DFT results

At the r2SCAN+SOC level, a (11-20)-oriented surface of Sr-Au-Ga-Sn compound SrAu2Ga2Sn (#164) (thickness t = 6.8 Å) (remark: doubtful: it includes the strain energy of another functional's geometry) shows a specific surface energy of 0.67 J m-2.
At the DFT-PBEsol level, a Cu atom occupying a Mg lattice site (Cu(Mg)) in Mg-Ti-Zn compound MgTiZn (#129) (on 1 of 8 sublattice sites) shows a mean density of states in a window of roughly ±0.4 eV centred on E_F of 0.700 states/eV per atom.
According to r2SCAN+SOC, the (110) surface of NaBaHgBi (F-43m) (11.3 Å film) (remark: doubtful: it includes the strain energy of another functional's geometry) has a specific surface energy of 0.40 J m-2.
According to optB88-vdW, skutterudite Pt4ThGe12 has a mean density of states in a window of roughly ±0.4 eV centred on E_F of 0.451 states/eV per atom.
At the r2SCAN+D3(BJ) level, a sheet of Zr3Se4Te2 (C2/m) (2 layers) (remark: doubtful: the gap is so narrow that the bands may be crossed or inverted) shows a calculated energy band gap of 0.14 eV.
At the DFT-PBEsol level, an In atom occupying a Sb lattice site (In(Sb)) in Pt7CaSb2P2 (#139) (on 1 of 4 sublattice sites) shows a mean density of states in a window of roughly ±0.4 eV centred on E_F of 0.350 states/eV per atom.
At the r2SCAN+D3(BJ) level, Ti substituting for Hf (10-fold site) in Hf3Te2 (I4/mmm) (3.7% Ti) shows a mean density of states in a window of roughly ±0.4 eV centred on E_F of 0.522 states/eV per atom.
According to DFT-PBEsol, the Y-Ir-In compound Y5Ir4In (#123) has a mean density of states in a window of roughly ±0.4 eV centred on E_F of 0.499 states/eV per atom.
At the AM05 level, a neutral Rh-on-Hf antisite in Hf3Rh2In3 (P31m) (48-atom cell, from the pure elements) (remark: doubtful: it includes the strain energy of another functional's geometry) shows a defect formation enthalpy ΔH_f of 1.52 eV.
At the r2SCAN+rVV10 level, a neutral H interstitial in FePt3 (P63/mmc) (24-atom cell) shows a mean density of states in a window of roughly ±0.4 eV centred on E_F of 0.709 states/eV per atom, a spin polarisation near the Fermi level of -28.31 %, a total spin magnetic moment of the cell of 29.67 μ_B and a highest spin magnetic moment among all atomic sites of 3.581 μ_B.
At the HISS level, the yttrium platinum silicide Y2PtSi (#38) shows a mean density of states in a window of roughly ±0.4 eV centred on E_F of 0.456 states/eV per atom.
At the WC level, a Te atom occupying a P lattice site (Te(P)) (4-fold site) in strontium palladium phosphide Sr2Pd4P3 (#119) (on 1 of 15 sublattice sites) (remark: doubtful: it includes the strain energy of another functional's geometry) shows a substitution energy of 0.81 eV.